Calculations on CoAu2CuBi2 in C2/m with PET-OMat-S (machine-learned potential) yield a VRH shear modulus G of 23.62 GPa, an E_Hill of 64.54 GPa, a highest Gamma-point phonon wavenumber of the calculated cell of 192.9 cm^-1, a Voigt-Reuss-Hill Poisson ratio ν_VRH of 0.366, a longitudinal acoustic velocity (polycrystalline average) of 2.963 km s⁻¹ and a polycrystalline transverse sound velocity of 1.361 km s⁻¹.
With DFT-r2SCAN, we obtain for tetragonal Zn₂GeSiP₄ in I4̄, #82 a calculated minimum direct band gap of 1.670 eV.